First-principles data

compound & space group & theory & remark & mixing enthalpy with respect to I4/mmm Pd3In and I4/mmm Pd3Mg [meV per atom] \\
\hline
intermetallic Pd6MgIn & Cmmm & HSE & doubtful: it includes the strain energy of another functional's geometry & 3.625 \\